Simulation summary

1. intermetallic PdPtGaAl (space group P21), (102) surface plane: r2SCAN meta-GGA E_surf 1.45 J/m^2
2. Pt2Te3 (platinum telluride) (space group R-3c): r2SCAN meta-GGA ρ 10.24 g cm⁻³, signed distance to the hull of all other phases (positive above) 115 meV per atom, cohesive energy of the solid 3.94 eV atom⁻¹, electronic density of states at the Fermi level N(EF) 0.45 per eV per atom
3. GeMgP2 (space group Pna21): HSE06 hybrid DFT calculated bandgap energy 2.13 eV; vs experiment: GeMgP2 (sphalerite, F-43m): band gap = 2.0 eV
4. ZrFe2Si2 (zirconium iron silicide) (space group I4/mmm), elements: metals: r2SCAN meta-GGA minimum swap energy ΔE_swap over pairs of unlike atoms 2.14 eV
5. Ba3Sr3Be2O8 (barium strontium beryllium oxide) (space group R32): PBE0 enthalpy of formation -2.73 eV atom⁻¹
6. W3N4 (tungsten nitride) (space group R-3m): r2SCAN+rVV10 ρ 13.36 g cm⁻³, signed distance to the hull of all other phases (positive above) 342 meV per atom, cohesive energy of the solid 6.59 eV atom⁻¹, electronic density of states at the Fermi level N(EF) 0.35 per eV per atom
7. Ti3VIr2O (space group Fd-3m): DFT (PBEsol) modulus of rigidity (G) 99 GPa, Young modulus 262 GPa
8. C6NaNb8S4 (space group P2/m), (001) surface plane: r2SCAN meta-GGA E_surf 0.38 J/m^2
9. Cs2NaTaSe4 (space group Fddd): r2SCAN+rVV10 magnetic moment 0.00 μB per atom
10. intermetallic Ca3Cu4Zn4 (space group I-43m), (411) surface plane: r2SCAN meta-GGA E_surf 1.08 J/m^2
11. CsMg4B3N6 (space group P-1): r2SCAN meta-GGA modulus of rigidity (G) 20 GPa, Young modulus 53 GPa
12. O5TeW (space group P21): r2SCAN+rVV10 atomic volume 14.4 Å³ per atom